Calculated properties

We ran r²SCAN on the (112) facet of Zr₂AlSi₂ (Immm, No. 71) and found that its work function is 4.2 eV.
When the (211) facet of Nb₆AlSn (Pm-3, No. 200) is calculated with r²SCAN, the work function is 3.9 eV.
We ran r²SCAN on the (10-16) facet of Fe₇Co₂ (P-3m1, No. 164) and found that its work function is 4.2 eV.
When the (121) facet of Hf₂Ti₃Ge₄ (Pnma, No. 62) is calculated with r²SCAN, the work function is 4.4 eV.